RbYTe2 [P63/mmc]
functional: r2SCAN meta-GGA
electron-phonon coupling λ with 0.05 holes per atom in r2SCAN: 0.162
logarithmic mean energy of the phonons that couple with 0.05 holes per atom in r2SCAN: 8.2 meV
superconducting temperature by anisotropic theory with 0.05 holes per atom in r2SCAN: 0.0 K
superconducting temperature with 0.05 holes per atom in r2SCAN: 0.0 K

CuSbS3 [R-3]
functional: r2SCAN meta-GGA
electron-phonon coupling λ with 0.05 holes per atom in r2SCAN: 0.186
logarithmic mean energy of the phonons that couple with 0.05 holes per atom in r2SCAN: 15.3 meV
superconducting temperature by anisotropic theory with 0.05 holes per atom in r2SCAN: 0.0 K
superconducting temperature with 0.05 holes per atom in r2SCAN: 0.0 K

chalcopyrite lithium aluminum telluride
functional: r2SCAN meta-GGA
electron-phonon coupling λ with 0.05 holes per atom in r2SCAN: 0.468
logarithmic mean energy of the phonons that couple with 0.05 holes per atom in r2SCAN: 10.2 meV
superconducting temperature by anisotropic theory with 0.05 holes per atom in r2SCAN: 0.8 K
superconducting temperature with 0.05 holes per atom in r2SCAN: 0.8 K

Zn4BeS5 [I-4m2]
functional: r2SCAN meta-GGA
electron-phonon coupling λ with 0.05 holes per atom in r2SCAN: 0.131
logarithmic mean energy of the phonons that couple with 0.05 holes per atom in r2SCAN: 19.5 meV
superconducting temperature by anisotropic theory with 0.05 holes per atom in r2SCAN: 0.0 K
superconducting temperature with 0.05 holes per atom in r2SCAN: 0.0 K

Ga4Sb3As [P-43m]
functional: r2SCAN meta-GGA
electron-phonon coupling λ with 0.05 holes per atom in r2SCAN: 0.221
logarithmic mean energy of the phonons that couple with 0.05 holes per atom in r2SCAN: 14.4 meV
superconducting temperature by anisotropic theory with 0.05 holes per atom in r2SCAN: 0.0 K
superconducting temperature with 0.05 holes per atom in r2SCAN: 0.0 K

In8As7P [F-43m]
functional: r2SCAN meta-GGA
electron-phonon coupling λ with 0.05 holes per atom in r2SCAN: 0.196
logarithmic mean energy of the phonons that couple with 0.05 holes per atom in r2SCAN: 12.1 meV
superconducting temperature by anisotropic theory with 0.05 holes per atom in r2SCAN: 0.0 K
superconducting temperature with 0.05 holes per atom in r2SCAN: 0.0 K

CuIn3Se5 [P1]
functional: r2SCAN meta-GGA
electron-phonon coupling λ with 0.05 holes per atom in r2SCAN: 0.271
logarithmic mean energy of the phonons that couple with 0.05 holes per atom in r2SCAN: 7.9 meV
superconducting temperature by anisotropic theory with 0.05 holes per atom in r2SCAN: 0.0 K
superconducting temperature with 0.05 holes per atom in r2SCAN: 0.0 K

SmAsTe [Pnma]
functional: r2SCAN meta-GGA
electron-phonon coupling λ with 0.05 holes per atom in r2SCAN: 0.128
logarithmic mean energy of the phonons that couple with 0.05 holes per atom in r2SCAN: 13.1 meV
superconducting temperature by anisotropic theory with 0.05 holes per atom in r2SCAN: 0.0 K
superconducting temperature with 0.05 holes per atom in r2SCAN: 0.0 K

stannite-type copper cadmium tin sulfide
functional: r2SCAN meta-GGA
electron-phonon coupling λ with 0.05 holes per atom in r2SCAN: 0.101
logarithmic mean energy of the phonons that couple with 0.05 holes per atom in r2SCAN: 12.1 meV
superconducting temperature by anisotropic theory with 0.05 holes per atom in r2SCAN: 0.0 K
superconducting temperature with 0.05 holes per atom in r2SCAN: 0.0 K

CuIn2AsTe2 [I-4m2]
functional: r2SCAN meta-GGA
electron-phonon coupling λ with 0.05 holes per atom in r2SCAN: 0.154
logarithmic mean energy of the phonons that couple with 0.05 holes per atom in r2SCAN: 7.9 meV
superconducting temperature by anisotropic theory with 0.05 holes per atom in r2SCAN: 0.0 K
superconducting temperature with 0.05 holes per atom in r2SCAN: 0.0 K

rock-salt lead telluride
functional: r2SCAN meta-GGA
electron-phonon coupling λ with 0.05 holes per atom in r2SCAN: 0.40
logarithmic mean energy of the phonons that couple with 0.05 holes per atom in r2SCAN: 6.8 meV
superconducting temperature by anisotropic theory with 0.05 holes per atom in r2SCAN: 0.4 K
superconducting temperature with 0.05 holes per atom in r2SCAN: 0.3 K
experiment: PbTe (Fm-3m): superconducting temperature 1.4 K (Tl-doped, maximum, p-type)

MgHg4S5 [I-4m2]
functional: r2SCAN meta-GGA
electron-phonon coupling λ with 0.05 holes per atom in r2SCAN: 0.158
logarithmic mean energy of the phonons that couple with 0.05 holes per atom in r2SCAN: 6.1 meV
superconducting temperature by anisotropic theory with 0.05 holes per atom in r2SCAN: 0.0 K
superconducting temperature with 0.05 holes per atom in r2SCAN: 0.0 K

ErAgTe2 [P-421m]
functional: r2SCAN meta-GGA
electron-phonon coupling λ with 0.05 holes per atom in r2SCAN: 0.249
logarithmic mean energy of the phonons that couple with 0.05 holes per atom in r2SCAN: 6.9 meV
superconducting temperature by anisotropic theory with 0.05 holes per atom in r2SCAN: 0.0 K
superconducting temperature with 0.05 holes per atom in r2SCAN: 0.0 K

zinc-blende gallium nitride [F-43m]
functional: r2SCAN meta-GGA
electron-phonon coupling λ with 0.05 holes per atom in r2SCAN: 0.156
logarithmic mean energy of the phonons that couple with 0.05 holes per atom in r2SCAN: 36.8 meV
superconducting temperature by anisotropic theory with 0.05 holes per atom in r2SCAN: 0.0 K
superconducting temperature with 0.05 holes per atom in r2SCAN: 0.0 K

zinc-blende ZnPo
functional: r2SCAN meta-GGA
electron-phonon coupling λ with 0.05 holes per atom in r2SCAN: 0.208
logarithmic mean energy of the phonons that couple with 0.05 holes per atom in r2SCAN: 8.1 meV
superconducting temperature by anisotropic theory with 0.05 holes per atom in r2SCAN: 0.0 K
superconducting temperature with 0.05 holes per atom in r2SCAN: 0.0 K